Simulation summary

- NaLi3Ag2Sb2 (P-4m2): r²SCAN crystallographic density Dx 5.48 g/cc, energy relative to the most stable decomposition products 17 meV/atom, cohesive energy 2.55 eV atom⁻¹
- Mg13GeO12 (R-3m): r²SCAN volume per atom 9.9 Å3/atom
- TlBi (P21/m), (001) facet: r²SCAN surface energy 0.19 J/m^2
- Nd3Ni2TaO9 (P21/c): r2SCAN+U volume per atom 12.3 Å3/atom